r2SCAN gives Ge_{C} in MnCO₃ (manganous carbonate) (space group P2/c, monoclinic) (1 in every 6 substituted) (remark: not the ground state) a lattice constant a of 3.956 Å, a lattice constant b of 4.869 Å, a lattice constant c of 6.040 Å, a mean distance from the doped site to its 3 nearest neighbours of 1.715 Å and a change in volume per atom of 4.178 %.